monoclinic SrAl₄O₇(110) with a tetragonal K₂HgO₂(001) overlayer
functional: r²SCAN+rVV10 with HSE06 band edges
ΔE_v (K₂HgO₂ relative to SrAl₄O₇): 0.68 eV
ΔE_c (K₂HgO₂ relative to SrAl₄O₇): -1.62 eV

orthorhombic ScAlN₂(110) [wurtzite (10-10)] with a trigonal HfSe₂(0001) overlayer
functional: r²SCAN+rVV10 with HSE06 band edges
ΔE_v (HfSe₂ relative to ScAlN₂): -0.17 eV
ΔE_c (HfSe₂ relative to ScAlN₂): -3.38 eV